DFT results

At the PBE+U level, MnPdPt2O6 in Cmmm shows a cell volume per atom of 11.7 A^3/atom. According to PET-MAD-S 1.6 (machine-learned potential), Pb$_{2}$SSe in R$\bar{3}$m, No. 166 (+1.5% equibiaxial strain in (0001)) has a cell volume per atom of 28.5 A^3/atom.